trigonal GaAl2PAs2 in P3m1, V_As^0 defect (next to 4 Al), 24-atom cell / AM05 (remark: doubtful: the moment doesn't fit the electron count, so bands are partly filled on this k-mesh) / total magnetization of the cell 0.704 Bohr magnetons / largest single-site spin moment (m_max) 0.036 Bohr magnetons
orthorhombic MgSiN2 in Pna21, neutral Mg vacancy, 32-atom cell / PBE+D3(BJ) / total magnetization of the cell 2 Bohr magnetons / largest single-site spin moment (m_max) 0.153 Bohr magnetons
monoclinic ordered Sn0.1Ge0.2Si0.7 in Cm, V_Si^0 defect (site 7 of 7), 30-atom cell / DFT-PBE (remark: doubtful) / total magnetization of the cell 0.221 Bohr magnetons / largest single-site spin moment (m_max) 0.016 Bohr magnetons
SiC in P3m1, N substituting for C (site 4 of 5), 1 in 20 / HSEsol (remark: doubtful) / total magnetization of the cell 0.500 Bohr magnetons / largest single-site spin moment (m_max) 0.007 Bohr magnetons
monoclinic InGaO3 in Cm, Hg_In defect (6-fold site), 1 in 6 / DFT-r2SCAN / total magnetization of the cell 1 Bohr magnetons / largest single-site spin moment (m_max) 0.225 Bohr magnetons
tetragonal ordered Hf0.5Zr0.5O2 in P-4m2, Sb_Zr defect, 1 in 4 / PW91 / total magnetization of the cell 1 Bohr magnetons / largest single-site spin moment (m_max) 0.218 Bohr magnetons
monoclinic GeC3O8 in C2, B_C defect (site 2 of 2), 1 in 6 / DFT-r2SCAN / total magnetization of the cell 1 Bohr magnetons / largest single-site spin moment (m_max) 0.141 Bohr magnetons
hexagonal BN in P-6m2, V_N^0 defect (site 2 of 2), 48-atom cell / rev-vdW-DF2 (remark: doubtful: the moment doesn't fit the electron count, so bands are partly filled on this k-mesh) / total magnetization of the cell 0.777 Bohr magnetons / largest single-site spin moment (m_max) 0.076 Bohr magnetons
RbCuO in I4/mmm, N substituting for O, 8.33% N / PBE+U+D3(BJ) / total magnetization of the cell 1 Bohr magnetons / largest single-site spin moment (m_max) 0.513 Bohr magnetons
rhombohedral MgSnN2 in R3m, V_Sn^0 defect, 64-atom cell / DFT (LDA) / total magnetization of the cell 3.999 Bohr magnetons / largest single-site spin moment (m_max) 1.025 Bohr magnetons
trigonal S in P3221, Sb_S defect, 1 in 27 / mBJ / total magnetization of the cell 1 Bohr magnetons / largest single-site spin moment (m_max) 0.385 Bohr magnetons
cubic LiH in Fm-3m, Pb_Li defect, 1 in 27 / WC (remark: doubtful) / total magnetization of the cell 0.000 Bohr magnetons / largest single-site spin moment (m_max) 0.000 Bohr magnetons
rhombohedral YScAl2N4 in R-3m, C_N defect (next to 3 Al and 3 Y), 1 in 16 / DFT-PBE (remark: doubtful) / total magnetization of the cell 0.436 Bohr magnetons / largest single-site spin moment (m_max) 0.218 Bohr magnetons
Al6As2PSb3 in P31m, neutral P-on-Al antisite (next to 1 As and 3 Sb), 36-atom cell / LAK (remark: doubtful) / total magnetization of the cell 0.000 Bohr magnetons
La2Cl3I3 in Amm2, neutral La interstitial, 24-atom cell / DFT (LDA) / total magnetization of the cell 1 Bohr magnetons / largest single-site spin moment (m_max) 0.144 Bohr magnetons
trigonal ordered MoSe0.5Te1.5 in P3m1, Bi_Te defect (site 2 of 3), 16.7% Bi / DFT (LDA) (remark: doubtful) / total magnetization of the cell 0.120 Bohr magnetons / largest single-site spin moment (m_max) 0.093 Bohr magnetons
LiNbF6 in R-3, Mo substituting for Nb, 1 in 4 / DFT (LDA) (remark: doubtful: it relaxed to a cell whose proportions differ from the given one's by over 8%) / total magnetization of the cell 1 Bohr magnetons / largest single-site spin moment (m_max) 0.722 Bohr magnetons
Bi2Si3O9 in P63/m, Hf substituting for Bi, 1 in 4 / DFT-PBEsol (remark: doubtful) / total magnetization of the cell 0.999 Bohr magnetons / largest single-site spin moment (m_max) 0.367 Bohr magnetons
trigonal ordered GaTe0.25Se0.75 in P3m1, V_Ga^0 defect (site 4 of 4), 32-atom cell / rVV10 (remark: doubtful) / total magnetization of the cell 0.383 Bohr magnetons / largest single-site spin moment (m_max) 0.054 Bohr magnetons
orthorhombic Y2Sc3In2N7 in Imm2, Pb_In defect (site 1 of 2), 1 in 4 / DFT (LDA) (remark: doubtful) / total magnetization of the cell 0.000 Bohr magnetons / largest single-site spin moment (m_max) 0.000 Bohr magnetons
PtTe2, P_Te defect in a sheet, 7.14% P / DFT-PBE (remark: doubtful: the moment doesn't fit the electron count, so bands are partly filled on this k-mesh) / total magnetization of the cell 0.500 Bohr magnetons / largest single-site spin moment (m_max) 0.065 Bohr magnetons
orthorhombic ZrRuO4 in Cmmm, Nb_Ru defect, 1 in 4 / DFT-r2SCAN / total magnetization of the cell 1 Bohr magnetons / largest single-site spin moment (m_max) 1.160 Bohr magnetons
ordered GeAs0.5P0.5, Si_As defect (site 3 of 3) in a sheet, 11.1% Si / DFT (LDA) / total magnetization of the cell 1 Bohr magnetons / largest single-site spin moment (m_max) 0.177 Bohr magnetons
tetragonal CaFCl in P4/nmm, V_Cl^0 defect, under +0.75% of biaxial strain in the (001) plane, 24-atom cell / DFT-r2SCAN (remark: doubtful) / total magnetization of the cell 1 Bohr magnetons